* beta-gallium(III) oxide, tetrahedrally coordinated Ga site: GGA-PBEsol distance from Ga to O (the 3 nearest O) 1.84 Å, stretching force constant between Ga and O (the 3 nearest O) 12.2 eV/Å², distance from Ga to O (the 4th nearest O) 1.87 Å, stretching force constant between Ga and O (the 4th nearest O) 9.6 eV/Å²